First-principles data

When ordered Ge0.25Si0.75 [P-4m2] (at 6 gigapascals) is calculated with GFN1-xTB (tight binding) (remark: doubtful: the gap is so narrow that the bands may be crossed or inverted), the calculated band gap is 0.03 eV.
When ordered HgS0.25Te0.75 [Pmm2] is calculated with PET-MAD-S 1.6 (machine-learned potential), the bulk modulus is 41 GPa.
We ran DFT (PBEsol) on Y3Au2CuAl3 [P-62m] and found that its lowest optical phonon at the zone centre (negative if imaginary) is 84.15 cm⁻¹, its resistivity from phonons at 300 K (in the basal plane) is 45.40 μΩ cm, its resistivity from phonons at 300 K (along c) is 14.52 μΩ cm, its electron-phonon coupling constant λ is 0.265 and its electrons' mean free path at 300 K is 7.851 nm.
When ZrGe [Cmcm] is calculated with PET-OMAD-S (machine-learned potential), the volume is 18.3 Å³ per atom.
We ran GFN1-xTB (tight binding) on Ga4P2AsSb [P3m1] (uniaxial [1-100] strain of -2%) and found that its energy relative to the unstrained cell is 2.436 meV/atom and its uniaxial stress, positive in tension is -1.659 GPa.
We ran HSE06 hybrid DFT on SrMgSn3 [I-4m2] and found that its formation energy is -0.31 eV per atom.
We ran DFT (PBEsol) on L12 FePd3 (at 10 gigapascals) and found that its lowest optical phonon at the zone centre (negative if imaginary) is 150.8 cm⁻¹.
We ran DFT (PBEsol) on CsRbSn2O3 [R-3m] (remark: doubtful) and found that its static dielectric constant is 10.6.
When ordered PdAl0.5In1.5 [Pn-3m] is calculated with DFT-LDA, the formation energy is -0.45 eV per atom.
Experimentally, unstrained CdSe (wurtzite, P63mc) has a zone-centre TO phonon of 172 cm⁻¹ (E1 (E perpendicular to c)). When NaCl-type cadmium selenide ((110) biaxial strain, ε = -2.4%) is calculated with PET-MAD-S 1.6 (machine-learned potential) (remark: without LO-TO splitting), the highest zone-center phonon is 135 cm⁻¹.
When NbAu2 [P6/mmm] is calculated with optB86b-vdW (remark: without LO-TO splitting), the highest zone-center phonon is 173 cm⁻¹.
When Ag2SnSTe2 [Cmc2_1] is calculated with r2SCAN meta-GGA (remark: without LO-TO splitting), the highest zone-center phonon is 279 cm⁻¹.
When RbCsNa2SeS [Imm2] is calculated with MACE-MPA-0 (machine-learned potential), the bulk modulus is 22 GPa.
We ran r2SCAN meta-GGA on BaSrCrTaO6 [F-43m] (remark: not the ground state) and found that its volume is 12.7 Å³ per atom.
We ran DFT-LDA on Sr2RuAlO6 [Fm-3m] ((001) biaxial strain, ε = +1.5%) (remark: not the ground state) and found that its calculated band gap is 0.00 eV.
We ran r2SCAN meta-GGA on SnPbGe4S2Te4 [Cm] ((001) biaxial strain, ε = +1.5%) (remark: without LO-TO splitting) and found that its highest zone-center phonon is 221 cm⁻¹.